Calculated properties

Crystal; Space group; Method; Volume [Å3/atom]
CoTe5; Cmmm; PBEsol; 27.4